{"formula": "CuF3 (copper trifluoride)", "sg": "#12", "case": "sheet, 2-layer", "xc": "r2SCAN+D3(BJ)", "cleaving energy [J/m²]": 0.2}